Simulation summary

MgIr3B2 [P6/mmm, no. 191]
functional: r2SCAN
colour CIELAB (L*): 73
colour CIELAB (a*): -2
colour CIELAB (b*): -2
colour CIELAB (C*): 3

ThNiCd [Cmcm, no. 63]
functional: r2SCAN
colour CIELAB (L*): 82
colour CIELAB (a*): -1
colour CIELAB (b*): 3
colour CIELAB (C*): 3

Sc3PTe2 [C2/c]
functional: r2SCAN
colour CIELAB (L*): 59
colour CIELAB (a*): -2
colour CIELAB (b*): -7
colour CIELAB (C*): 8

Na2Au3TlAs2 [R-3m, no. 166]
functional: r2SCAN
colour CIELAB (L*): 73
colour CIELAB (a*): 7
colour CIELAB (b*): -3
colour CIELAB (C*): 7